Calculated properties

Task: estimate the DFT-HSE06 result for Zr3IrRh2Zn3 (P-62m).
Answer: DOS within ~0.2 eV of E_F 0.620 states/eV per atom

Q: What does DFT-PBEsol give for the Zn_Pd defect (site 2 of 2) in VPd₃Au₁₂ (P4/mmm, No. 123) (1/6 substitution)?
A: The ΔE_sub is -0.2 eV.